Calculated properties

With HSE06 with r²SCAN's spin-orbit shift, we obtain for MoSeS on Cu2WS4 a calculated E_g(bottom layer) of 2.48 eV and a calculated E_g(top layer) of 1.94 eV.